| Formula | Symmetry | System | Theory | Remark | Substitution energy E_sub [eV] |
|---|---|---|---|---|---|
| Hf3Zr3FeBi2 | P31m, no. 157 | Ti_Zr center, site fraction 1/9 | r²SCAN+SOC | doubtful: it includes the strain energy of another functional's geometry | 0.35 |
| BaGe7P12 | R-3, no. 148 | Sn_Ge center (6-fold site), site fraction 1/14 | DFT-PBEsol | - | -0.16 |